Calculated properties

With WC, we obtain for ordered Nb2Mo0.5W0.5CN2 [Cm] (remark: doubtful: it includes the strain energy of another functional's geometry) an energy relative to the composition-weighted average of Nb2WCN2 and Nb2MoCN2 in their Amm2 forms of -1.192 meV per atom. With r2SCAN, we obtain for WMoSn [I4/mmm] a heat of formation of 0.0 eV atom⁻¹. Calculations on ordered CdSe0.6Te0.4 [R3m] (-1.5% uniaxial strain along [0001]) with HSE06 yield a mean transverse strain ε_trans of 0.441 %. With PBEsol, we obtain for PdNiSi [P4/nmm] a single-crystal elastic constant C33 of 365.0 GPa, a single-crystal elastic constant C44 of 82.27 GPa, an isotropically averaged Drude plasma energy of 3.585 eV, an intraband plasma frequency ωp (E ∥ ab) of 3.689 eV, a ħω_p,c of 3.367 eV and an orientation-averaged ρλ product of 26.35 10⁻¹⁶ Ω m².